We ran rev-vdW-DF2 on SiCl2N(CH3)2 on the mixed cobalt/silicon-terminated CoSi (100) surface and found that its r_max(Si–Cl), adsorbate-internal bonds is 2.24 angstrom. We ran rev-vdW-DF2 on cyclo[C(CH2CH3)(SiCl2)CHCHCHCH] on Ni-terminated δ-Ni2Si(100) (axes b < a < c) and found that its r_max(Si–Cl), adsorbate-internal bonds is 2.24 angstrom. We ran rev-vdW-DF2 on SiCl2OCH(CH2N(CH3)2)(CH3) on Si-terminated NiSi2(111) and found that its r_max(Si–Cl), adsorbate-internal bonds is 2.08 angstrom. When cyclo[C(CH2CH3)(SiCl2)CHCHCHCH]* on Ru/Si-terminated CsCl-type RuSi(110) is calculated with rev-vdW-DF2, the r_max(Si–Cl), adsorbate-internal bonds is 2.21 angstrom.